Simulation summary

We ran HSE06, of the electrons alone, at long wavelengths on Ca2Ge7O16 (space group P-4b2) and found that its birefringence Δn is 0.001 and its real part of the refractive index is 1.776.
We ran HSE06, on the structure from r2SCAN+U, of the electrons alone, at long wavelengths on Ca2Ni(OH)6 (space group P21/c) and found that its birefringence Δn is 0.011 and its real part of the refractive index is 1.707.
When CaNbO4 (calcium niobium oxide) (space group P-1) is calculated with HSE06, of the electrons alone, at long wavelengths, the birefringence Δn is 0.201 and the real part of the refractive index is 1.870.
We ran r2SCAN, of the electrons alone, at long wavelengths on Ga2Na2GeS6 (space group Fdd2) and found that its birefringence Δn is 0.122 and its real part of the refractive index is 2.069.
When HgNa2GeO4 (space group I-4) is calculated with r2SCAN, of the electrons alone, at long wavelengths, the birefringence Δn is 0.103 and the real part of the refractive index is 1.871.
We ran HSE06, on the structure from r2SCAN+U, of the electrons alone, at long wavelengths on ZnFeRhO4 (zinc iron rhodium oxide) (space group Imma) and found that its birefringence Δn is 0.108 and its real part of the refractive index is 2.288.
When Rb2WO8 (space group R-3c) is calculated with r2SCANh, of the electrons alone, at long wavelengths, the birefringence Δn is 0.010 and the real part of the refractive index is 1.585.
When BaHf15O31 (space group P1) is calculated with PBE0, of the electrons alone, at long wavelengths, the birefringence Δn is 0.054 and the real part of the refractive index is 2.050.